PBEsol predicts that Tl substituting for Rb in cubic Rb₂LiInF₆ (rubidium lithium indium fluoride) [Fm3̄m, #225] (substitution level 1/8) has a substitution energy E_sub of 2.32 eV.

HISS predicts that the trigonal intermetallic PtNi₂Al₃ (101̄0) surface [P3̄m1, #164] (3.6-Å-thick slab) (remark: doubtful: it includes the strain energy of another functional's geometry) has a surface formation energy of 2.09 J m⁻².